| crystal | symmetry | system | functional | result |
|---|---|---|---|---|
| (100)-oriented orthorhombic FeSi₂ surface | - | top layer Fe, then 4 Si, from the bulk band edges | HSE06 | CBM depth below vacuum 3.09 eV |
| H-LaBO₃ | P2₁/m | beryllium replacing boron | r2SCAN with HSE06 band edges | FWHM at 300 K of the luminescence from electron capture by a centre of charge 0 0.80 eV |